First-principles data

| compound | space group | system | functional | remark | result |
|---|---|---|---|---|---|
| NbPt | P4/nmm | - | PBEsol+DMFT | - | long-time d-shell moment in the paramagnet (maximum over sites) 0.082 Bohr magnetons; largest equal-time local magnetic moment of any d shell 1.723 Bohr magnetons; quasiparticle mass renormalisation 1.086 |
| Hf3Ti3CoSeS | P-6 | -0.8% biaxial strain in the (0001) plane | r2SCAN | - | out-of-plane strain normal to (0001) 0.739 % |
| Cu2IrMo4Rh | P4/mmm | - | mBEEF | - | theoretical Eg 0.00 eV |
| BaBrSe | Immm | - | HSE06 | - | volume 37.1 A^3/atom |
| RhTi | P4/mmm | - | PBEsol | doubtful: the average over energy may be far from the value at the Fermi level itself, and can even change the other way | mean density of states in a window of roughly ±0.2 eV centred on EF 1.239 states/eV per atom |
| AlNiO3 | R3c | - | MACE-MPA-0 (machine-learned potential) | - | volume 9.2 A^3/atom |
| tellurium(IV) iodide | I41/amd | +2.4% (001) biaxial strain | MVS | - | theoretical minimum direct energy gap 2.478 eV |
| CsCl-type MgY | - | - | r2SCAN | without LO-TO splitting | highest Γ-point phonon frequency 230 cm⁻¹ |